Simulation summary

NiTlAtO₆ (space group P312, #149) was studied in r2SCAN+U, where its Tl-site V_zz equals -2.68 ×10²¹ V/m², its η of the EFG at Tl equals 0.00, its Ni-site V_zz equals 0.28 ×10²¹ V/m², its η of the EFG at Ni equals 0.00, its magnitude of the Ni quadrupole coupling constant equals 1.08 MHz and its Ni NQR frequency ν_NQR (highest line) equals 0.542 MHz.

Within r2SCAN+rVV10, UI₂Br₂ (space group C2/c, #15) is found to have an I-site V_zz of 9.61 ×10²¹ V/m², a η of the EFG at I of 0.20, a magnitude of the I quadrupole coupling constant of 160 MHz, an I NQR frequency ν_NQR (highest line) of 47.6 MHz, a Br-site V_zz of -10.4 ×10²¹ V/m² and a η of the EFG at Br of 0.36.

AgAcCaTe₃ (space group P2₁/m, #11) was studied in r2SCAN+rVV10, where its Ac-site V_zz equals -13.1 ×10²¹ V/m² and its η of the EFG at Ac equals 0.40.

Cu₂RuMg₈ (space group Immm, #71) was studied in DFT-r2SCAN, where its Ru-site V_zz equals -4.82 ×10²¹ V/m², its η of the EFG at Ru equals 0.54, its magnitude of the Ru quadrupole coupling constant equals 53.6 MHz, its Ru NQR frequency ν_NQR (highest line) equals 15.3 MHz, its Cu-site V_zz equals 1.01 ×10²¹ V/m² and its η of the EFG at Cu equals 0.19.

TlNO₂ (space group P3₁21, #152) was studied in DFT-r2SCAN, where its O-site V_zz equals -18.9 ×10²¹ V/m², its η of the EFG at O equals 0.55, its magnitude of the O quadrupole coupling constant equals 11.7 MHz and its O NQR frequency ν_NQR (highest line) equals 3.33 MHz.

Within DFT-r2SCAN, Os₂BaSi₂ (space group Fddd, #70) is found to have a Ba-site V_zz of 11.8 ×10²¹ V/m², a η of the EFG at Ba of 0.62, a magnitude of the Ba quadrupole coupling constant of 67.1 MHz, a Ba NQR frequency ν_NQR (highest line) of 35.7 MHz, a Si-site V_zz of 5.20 ×10²¹ V/m² and a η of the EFG at Si of 0.78.

TbNi(SO4)(OH)3 (space group Pnma) was studied in r2SCAN+U, where its Ni-site V_zz equals 5.74 ×10²¹ V/m², its η of the EFG at Ni equals 0.53, its magnitude of the Ni quadrupole coupling constant equals 22.5 MHz, its Ni NQR frequency ν_NQR (highest line) equals 11.8 MHz, its S-site V_zz equals -1.02 ×10²¹ V/m² and its η of the EFG at S equals 0.37.

Ag2CuSbSe4 (space group I-42m) was studied in r2SCAN+rVV10, where its Ag-site V_zz equals -5.12 ×10²¹ V/m², its η of the EFG at Ag equals 0.00, its Cu-site V_zz equals 3.05 ×10²¹ V/m², its η of the EFG at Cu equals 0.00, its magnitude of the Cu quadrupole coupling constant equals 16.2 MHz and its Cu NQR frequency ν_NQR (highest line) equals 8.12 MHz.